Calculated properties

Q: What does r2SCAN on r2SCAN+rVV10 geometries give for a C atom (in C2H5S; bonded to 2 H, C and S) of the adsorbed product of the step OH* + EtSH → SEt* + H2O on hydroxylated β-Ga2O3(010), with 5.8 terminal OH and 5.8 bridging OH per nm² (coverage 0.73 per nm²) (remark: the product may have lower forms)?
A: The atoms-in-molecules (AIM) charge on C in the ground state is -0.08 e, the net Bader charge of the core-ionized carbon atom, core-hole charge included is -1.09 e and the number of electrons gained by the adsorbate on core-hole formation from Bader analysis, which overestimates the charge transfer is 0.20.

Task: estimate the r2SCAN on r2SCAN+rVV10 geometries result for a C atom (in C4H8O; bonded to 3 H and C) of reacted butanal (inserted into a surface Si-Si bond) on silicon (100) surface (2×1) whose dimers each carry one hydrogen atom and one OH group, with all the groups on the same side of the row (surface coverage 0.85 nm⁻²) (remark: other products may be lower).
Answer: atoms-in-molecules (AIM) charge on C in the ground state 0.08 e, net Bader charge of the core-ionized carbon atom, core-hole charge included -1.11 e and number of electrons gained by the adsorbate on core-hole formation from Bader analysis, which overestimates the charge transfer 0.13

Task: estimate the r2SCAN on r2SCAN+rVV10 geometries result for a C atom (bonded to 3 H and In, and to Ti of the surface) of intact adsorbed InMe3 on clean (001) face of TiSi₂ in the C54 structure (surface coverage 0.64 nm⁻²) (remark: the thin slab distorts; the surface is metastable, as it has a lower form; at best metastable, as a reacted form is lower).
Answer: atoms-in-molecules (AIM) charge on C in the ground state -0.62 e, net Bader charge of the core-ionized carbon atom, core-hole charge included -1.24 e and number of electrons gained by the adsorbate on core-hole formation from Bader analysis, which overestimates the charge transfer 0.53

Task: estimate the r2SCAN on r2SCAN+rVV10 geometries result for a C atom (in C4H11HfO3; bonded to 3 H and C; one of 2 alike) of the adsorbed product of the step O-Hf(OEt)3* + H2O → O-Hf(OH)(OEt)2* + EtOH (earlier: Hf(OEt)4 monomer binds at O-H and loses OEt as EtOH) on α-cristobalite SiO₂(101) surface with 4.9 single silanol groups per nm² (surface coverage 0.61 nm⁻²) (remark: the product may have lower forms).
Answer: atoms-in-molecules (AIM) charge on C in the ground state 0.04 e, net Bader charge of the core-ionized carbon atom, core-hole charge included -1.11 e and number of electrons gained by the adsorbate on core-hole formation from Bader analysis, which overestimates the charge transfer 0.05

Task: estimate the DFT (r2SCAN) result for C on Ge's site next to interstitial F in diamond-cubic Ge in Fd-3m (at the measured lattice, charge +1, atom: C with 4 Ge at 2.03 to 2.11 Å, part of the defect).
Answer: QTAIM atomic charge of C in the ground state -1.18 e

Task: estimate the r2SCAN on r2SCAN+rVV10 geometries result for a C atom (bonded to 3 H and C) of intact adsorbed HNEtMe on bare RuAl (110) substrate (surface coverage 1.00 nm⁻²).
Answer: atoms-in-molecules (AIM) charge on C in the ground state 0.00 e, net Bader charge of the core-ionized carbon atom, core-hole charge included -1.11 e and number of electrons gained by the adsorbate on core-hole formation from Bader analysis, which overestimates the charge transfer 0.38

Q: What does r2SCAN on r2SCAN+rVV10 geometries give for a C atom (bonded to H and 2 N; C-N 1.32 to 1.34 Å) of intact adsorbed 1,2,4-triazole on H/Ru(0001) (1 ML, fcc hollow) (surface coverage 0.99 nm⁻²) (remark: a charge-transfer final state, so the main line may lie higher)?
A: The net Bader charge of the core-ionized carbon atom, core-hole charge included is -0.24 e and the number of electrons gained by the adsorbate on core-hole formation from Bader analysis, which overestimates the charge transfer is 0.72.

Task: estimate the r2SCAN on r2SCAN+rVV10 geometries result for a C atom (bonded to 2 O and C) of intact adsorbed acetic acid on amorphous InGaZnO₄ with 6.9 OH groups/nm² (surface coverage 0.86 nm⁻²) (remark: one small patch, and a learned potential made the glass; the surface is metastable, as it has a lower form; less sure, as electrons probably drifted into a level that the hole pulls down).
Answer: net Bader charge of the core-ionized carbon atom, core-hole charge included 0.46 e and number of electrons gained by the adsorbate on core-hole formation from Bader analysis, which overestimates the charge transfer 0.37

Task: estimate the r2SCAN on r2SCAN+rVV10 geometries result for a C atom (bonded to H, O and C, and to N of the surface) of intact adsorbed butanal on NH₂/NH-terminated a-Si₃N₄ (4.3 NH₂ nm⁻², 4.3 NH nm⁻²) (surface coverage 0.86 nm⁻²) (remark: one small patch, and a learned potential made the glass; the surface is metastable, as it has a lower form; at best metastable, as a reacted form is lower).
Answer: atoms-in-molecules (AIM) charge on C in the ground state 0.86 e, net Bader charge of the core-ionized carbon atom, core-hole charge included -0.26 e and number of electrons gained by the adsorbate on core-hole formation from Bader analysis, which overestimates the charge transfer 0.63

Task: estimate the r2SCAN on r2SCAN+rVV10 geometries result for a C atom (in C2H5; bonded to 2 H and C, and to Ir of the surface) of reacted GaEt3 (split into C2H5Ga (on Ir and O), C2H5 (on O) and C2H5 (on Ir)) on (2×2) phase of fcc-site O on Ir(111) at 1/4 ML coverage (surface coverage 0.98 nm⁻²) (remark: other products may be lower).
Answer: atoms-in-molecules (AIM) charge on C in the ground state -0.13 e, net Bader charge of the core-ionized carbon atom, core-hole charge included -1.07 e and number of electrons gained by the adsorbate on core-hole formation from Bader analysis, which overestimates the charge transfer 0.75

Q: What does r2SCAN on r2SCAN+rVV10 geometries give for a C atom (bonded to 3 H and N; C-N 1.48 Å) of intact adsorbed SiMe3(NMe2) on bare monoclinic HfO2(-111) (coverage 0.76 per nm²)?
A: The atoms-in-molecules (AIM) charge on C in the ground state is 0.32 e, the net Bader charge of the core-ionized carbon atom, core-hole charge included is -0.79 e and the number of electrons gained by the adsorbate on core-hole formation from Bader analysis, which overestimates the charge transfer is 0.11.

Task: estimate the r2SCAN on r2SCAN+rVV10 geometries result for a C atom (in C9H24HfN3; bonded to 2 H, N and C; one of 3 alike) of the adsorbed product of the step Hf(NEtMe)4 → Hf(NEtMe)3* + NEtMe* on bare TiN (100) substrate (surface coverage 0.86 nm⁻²) (remark: the product may have lower forms).
Answer: atoms-in-molecules (AIM) charge on C in the ground state 0.41 e and initial-state ΔBE(C 1s) range across like atoms (max − min) 0.46 eV

Task: estimate the DFT (r2SCAN) result for the C_S-C_S complex in 2H-WS₂ (2H polytype, at the measured lattice, charge 0, atom: C with 1 C at 1.78 Å and 3 W at 2.03 Å, part of the defect).
Answer: QTAIM atomic charge of C in the ground state -0.89 e

Q: What does r2SCAN on r2SCAN+rVV10 geometries give for a C atom (in C13H17HfO; bonded to 3 H and C; C-C 1.49 Å) of the adsorbed product of the step O-H* + Hf(MeCp)2Me(OMe) → O-Hf(MeCp)2(OMe)* + CH4 on hydroxylated α-Al₂O₃(0001) termination with 15.3 μ-OH/nm² (surface coverage 0.73 nm⁻²) (remark: the product may have lower forms)?
A: The atoms-in-molecules (AIM) charge on C in the ground state is 0.04 e, the net Bader charge of the core-ionized carbon atom, core-hole charge included is -1.11 e and the number of electrons gained by the adsorbate on core-hole formation from Bader analysis, which overestimates the charge transfer is 0.11.

Q: What does r2SCAN on r2SCAN+rVV10 geometries give for a C atom (bonded to 2 O and C, and to Si of the surface) of intact adsorbed acetic acid on bare NiSi(010), in the setting Pnma, whose b is the shortest axis (coverage 0.89 per nm²) (remark: the thin slab distorts; the surface is metastable, as it has a lower form; at best metastable, as a reacted form is lower)?
A: The atoms-in-molecules (AIM) charge on C in the ground state is 0.42 e, the net Bader charge of the core-ionized carbon atom, core-hole charge included is -0.26 e and the number of electrons gained by the adsorbate on core-hole formation from Bader analysis, which overestimates the charge transfer is 0.50.

Q: What does r2SCAN on r2SCAN+rVV10 geometries give for a C atom (bonded to 4 C) of intact adsorbed tBuCOOH on Mo(110), with half a layer of O in threefold hollows (2×1) (coverage 0.89 per nm²)?
A: The atoms-in-molecules (AIM) charge on C in the ground state is 0.12 e.

Q: What does DFT (r2SCAN) give for the F_C-V_C complex in 4H-SiC in P6₃mc (4H polytype, charge +3, on the C site with 4 Si at 1.89 Å and the C site with 4 Si at 1.88 to 1.90 Å, atom: C with 4 Si at 1.84 to 1.92 Å, 3.0 Å from the defect) (remark: the vacancy's electrons may be shared out unevenly)?
A: The QTAIM atomic charge of C in the ground state is -2.73 e and the change in C Bader charge relative to the perfect crystal is 0.00 e.

Q: What does r2SCAN on r2SCAN+rVV10 geometries give for a C atom (bonded to 3 H and C; one of 3 alike) of gaseous (3-aminopropyl)triethoxysilane (APTES) (isolated, in vacuum)?
A: The atoms-in-molecules (AIM) charge on C in the ground state is 0.03 e, the net Bader charge of the core-ionized carbon atom, core-hole charge included is -1.10 e and the initial-state ΔBE(C 1s) range across like atoms (max − min) is 0.29 eV.

Task: estimate the DFT (r2SCAN) result for the C_i-N_i defect pair in tetragonal CuAl₂ intermetallic in I4/mcm (θ structure, 96-site supercell, solute spacing 4.95 Å, coordination shells sharing no host atom, 4 Al around C, 4 Al around N) (remark: leaves out electrons at density maxima between the atoms).
Answer: C Bader charge -2.62 e and N Bader charge -2.41 e

Q: What does r2SCAN on r2SCAN+rVV10 geometries give for a C atom (bonded to H and 2 C; C-C 1.38 to 1.39 Å) of gaseous benzotriazole (isolated molecule)?
A: The atoms-in-molecules (AIM) charge on C in the ground state is -0.10 e and the net Bader charge of the core-ionized carbon atom, core-hole charge included is -1.24 e.

Q: What does r2SCAN on r2SCAN+rVV10 geometries give for a C atom (in C5MoO5; bonded to O and Mo; one of 3 alike) of the adsorbed product of the step Mo(CO)6 → Mo(CO)5* + CO* on pristine Cu(111) (surface coverage 1.14 nm⁻²) (remark: the product may have lower forms)?
A: The atoms-in-molecules (AIM) charge on C in the ground state is 0.84 e, the net Bader charge of the core-ionized carbon atom, core-hole charge included is 0.21 e and the number of electrons gained by the adsorbate on core-hole formation from Bader analysis, which overestimates the charge transfer is 0.89.

Q: What does r2SCAN on r2SCAN+rVV10 geometries give for a C atom (in C2H5Zn; bonded to 2 H, C and Zn) of reacted ZnEt2 (split into C2H5Zn (on As) and C2H5 (on Ga)) on bare GaAs (110) substrate (surface coverage 0.74 nm⁻²) (remark: other products may be lower)?
A: The atoms-in-molecules (AIM) charge on C in the ground state is -0.25 e, the net Bader charge of the core-ionized carbon atom, core-hole charge included is -1.15 e and the number of electrons gained by the adsorbate on core-hole formation from Bader analysis, which overestimates the charge transfer is 0.34.

Task: estimate the r2SCAN on r2SCAN+rVV10 geometries result for a C atom (bonded to 3 H and N; C-N 1.46 Å) of intact adsorbed Hf(NMe2)4 on bare (1̄11) surface of monoclinic ZrO₂ (surface coverage 0.75 nm⁻²).
Answer: atoms-in-molecules (AIM) charge on C in the ground state 0.32 e, net Bader charge of the core-ionized carbon atom, core-hole charge included -0.78 e and number of electrons gained by the adsorbate on core-hole formation from Bader analysis, which overestimates the charge transfer 0.16

Q: What does r2SCAN on r2SCAN+rVV10 geometries give for a C atom (bonded to O and 3 C) of gaseous tert-butanol (tBuOH) (isolated, in vacuum)?
A: The atoms-in-molecules (AIM) charge on C in the ground state is 0.56 e and the net Bader charge of the core-ionized carbon atom, core-hole charge included is -0.56 e.

Q: What does r2SCAN on r2SCAN+rVV10 geometries give for a C atom (in C5H7O2; bonded to 3 H and C; one of 2 alike) of reacted acetylacetone (enol) (split into C5H7O2 (on Ga) and H (on N)) on bare GaN(10-10) (coverage 1.01 per nm²) (remark: other products may be lower)?
A: The atoms-in-molecules (AIM) charge on C in the ground state is -0.01 e, the net Bader charge of the core-ionized carbon atom, core-hole charge included is -1.11 e and the number of electrons gained by the adsorbate on core-hole formation from Bader analysis, which overestimates the charge transfer is 0.15.

Task: estimate the r2SCAN on r2SCAN+rVV10 geometries result for a C atom (in C3H7ClSi; bonded to 3 H and C) of reacted Si(nPr)Cl3 (split into C3H7ClSi (on Co) and 2 × Cl (on Co)) on pristine Co(0001) (surface coverage 1.19 nm⁻²) (remark: other products may be lower; the hole is probably overscreened in this small cell; a charge-transfer final state, so the main line may lie higher).
Answer: net Bader charge of the core-ionized carbon atom, core-hole charge included -1.12 e and number of electrons gained by the adsorbate on core-hole formation from Bader analysis, which overestimates the charge transfer 0.80

Q: What does r2SCAN on r2SCAN+rVV10 geometries give for a C atom (in CO; bonded to O, and to Co of the surface) of reacted COS (split into CO (on Co) and S (on Co and Si)) on clean CoSi₂(111) surface with Si–Co–Si trilayer termination (surface coverage 0.91 nm⁻²) (remark: other products may be lower)?
A: The atoms-in-molecules (AIM) charge on C in the ground state is 0.85 e, the net Bader charge of the core-ionized carbon atom, core-hole charge included is 0.16 e and the number of electrons gained by the adsorbate on core-hole formation from Bader analysis, which overestimates the charge transfer is 1.09.

Task: estimate the r2SCAN on r2SCAN+rVV10 geometries result for a C atom (in C6H18HfN3; bonded to 3 H and N; one of 6 alike) of the adsorbed product of the step Hf(NMe2)4 → Hf(NMe2)3* + NMe2* on clean rutile TiO₂(110) surface (surface coverage 0.87 nm⁻²) (remark: the product may have lower forms).
Answer: atoms-in-molecules (AIM) charge on C in the ground state 0.33 e, net Bader charge of the core-ionized carbon atom, core-hole charge included -0.79 e, number of electrons gained by the adsorbate on core-hole formation from Bader analysis, which overestimates the charge transfer 0.20 and initial-state ΔBE(C 1s) range across like atoms (max − min) 0.41 eV